First-principles data

gaseous Ir(acac)(CO)⁻, anion of: (acetylacetonato)(carbonyl)iridium | ωB97M-V//ωB97X-D3(BJ) | ground state multiplicity M: 2
gaseous RuOCl⁺, cation of: chlorooxoruthenium | ωB97M-V//ωB97X-D3(BJ) | ground state multiplicity M: 1
gaseous TiF(NH2), name: amidofluorotitanium | ωB97M-V//ωB97X-D3(BJ) | ground state multiplicity M: 3
gaseous TeS2, name: tellurium disulfide | ωB97M-V//ωB97X-D3(BJ) | ground state multiplicity M: 1
gaseous GeCl2(OMe)⁺, cation of: dichloro(methoxo)germanium | ωB97M-V//ωB97X-D3(BJ) | ground state multiplicity M: 1
gaseous OsOCl4⁻, anion of: tetrachlorooxoosmium | ωB97M-V//ωB97X-D3(BJ) | ground state multiplicity M: 2
gaseous Mo(NH2O)(OH)Br2 | ωB97M-V//ωB97X-D3(BJ) | multiplicity of the most stable spin state: 3
gaseous [Ag(Me-amd)]2, Me-amd: N,N'-dimethylacetamidinato | ωB97M-V//PBE0-D3(BJ) | electronic ground-state spin multiplicity: 1
gaseous CH3 | ωB97M-V//PBE0-D3(BJ) | electronic ground-state spin multiplicity: 2
gaseous CrCl2⁻, anion of: chromium dichloride | ωB97M-V//ωB97X-D3(BJ) | ground state multiplicity M: 6
gaseous Si(NMe2)(OMe)2⁺, cation of: (dimethylamido)dimethoxosilicon | ωB97M-V//ωB97X-D3(BJ) | ground state multiplicity M: 1
gaseous MoBr4 | ωB97M-V//PBE0-D3(BJ) | electronic ground-state spin multiplicity: 3
gaseous Ru(allyl)Cl(CO)⁺, cation of: (allyl)(carbonyl)chlororuthenium | ωB97M-V//ωB97X-D3(BJ) | ground state multiplicity M: 2
gaseous Ru(O2CH)3, name: tris(formato)ruthenium | ωB97M-V//ωB97X-D3(BJ) | ground state multiplicity M: 2
gaseous AlMe(NEtMe)⁺, cation of: (ethylmethylamido)(methyl)aluminium | ωB97M-V//ωB97X-D3(BJ) | ground state multiplicity M: 1
gaseous Ta(OH)3⁻, anion of: trihydroxotantalum | ωB97M-V//ωB97X-D3(BJ) (remark: the ion is at best metastable) | ground state multiplicity M: 2